Computed values

Crystal	Case	Functional	Remark	Core-level Ti 2p3/2 binding-energy shift (relative to Ti bonded to 4 N in gaseous Ti(NMe2)4) [eV]
(100) surface of Si0.5Ge0.5 with each dimer capped by OH at silicon and H at germanium, the groups alternating sides along the row	Ti atom (in C6H18N3Ti; bonded to 3 N, and to O of the surface) of the adsorbed product of the step O-H* + Ti(NMe2)4 → O-Ti(NMe2)3* + HNMe2, coverage 0.82 × 10¹⁴ cm⁻²	PBEsol ΔSCF on r2SCAN+rVV10 geometries	not checked against measurements; one random arrangement of the alloy; the product may have lower forms; less sure, as electrons probably drifted into a level that the hole pulls down; less sure for a transition metal in a compound	-0.48